DFT results

crystal	space group	theory	remark	ΔE (vs. Imma phase) [meV/atom]
SiO2	P6222	MACE-MPA-0+D3(BJ) (machine-learned potential)	-	-28.59
rutile MgF2	-	LDA	doubtful: it includes the strain energy of another functional's geometry	-229.1